Simulation summary

When thermal ALD of CoSi2 on Si-terminated CoSi2(111) from Co(iPr-amd)2, then SiH3Cl (doses: 10 Pa for 2 s then 100 Pa for 10 s, with 5 s purges, iPr-amd: N,N'-diisopropylacetamidinate) is calculated with a mean-field microkinetic model on optB88-vdW//rev-vdW-DF2 (worse than guessing on published processes) (remark: this model missed its lab check; growth from the precursor alone may be false; the precursor already loosens a ligand as it lands; the model has no sink for the precursor's carbon, so any that stays limits growth; some by-products' volatility is assumed; saturation is unsure, as dense layers rebuild the surface; no growth of CoSi2, with solid SiC favoured; that may be false, as this functional puts deposition too far uphill), the net number of Co atoms deposited per unit area per cycle at 100 °C is 0.00 atoms/nm² and the net number of Si atoms deposited per unit area per cycle at 100 °C is 0.00 atoms/nm².
We ran a mean-field microkinetic model on RPBE//rev-vdW-DF2 (worse than guessing on published processes) on an AB thermal ALD cycle for Co on Co(0001) with A = Co(Me-amd)2 and B = (CH₃)₃CNH₂ (doses: 10 Pa for 2 s then 100 Pa for 10 s, with 5 s purges, Me-amd: N,N'-dimethylacetamidinate) (remark: this model missed its lab check; the model has no sink for the precursor's carbon, so any that stays limits growth; saturation is unsure, as dense layers rebuild the surface; no growth of Co; that may be false, as this functional puts deposition too far uphill) and found that its net number of Co atoms deposited per unit area per cycle at 100 °C is 0.00 atoms/nm², its net number of Co atoms deposited per unit area per cycle at 200 °C is 0.00 atoms/nm², its net number of Co atoms deposited per unit area per cycle at 300 °C is 0.00 atoms/nm² and its net number of Co atoms deposited per unit area per cycle at 400 °C is 0.00 atoms/nm².